According to revPBE, α-Ga2O3 (R-3c) (remark: doubtful: it includes the strain energy of another functional's geometry) has a heat of formation of -1.61 eV per atom. When Ga2O3 (C2/m) is measured, the formation enthalpy is -256 kcal/mol.

At the PBEsol level, EuLuV2Se8 (I-4m2) shows a heat of formation of -0.88 eV per atom.